isolated slab of 6 cation layers cleaved from bulk rutile TiO$_2$ (P42/mnm) along the (100) plane, 2×2 cell, with 1 × (O replaced by 2 F) on each face per 54 Å² cell by LDA on r²SCAN+rVV10 geometries (remark: not checked against measurements; these methods wrongly put other TiO2 phases below rutile) => energy relative to the bulk rutile (P42/mnm) phase and free HF and H2O at 0 K 165.9 meV per cation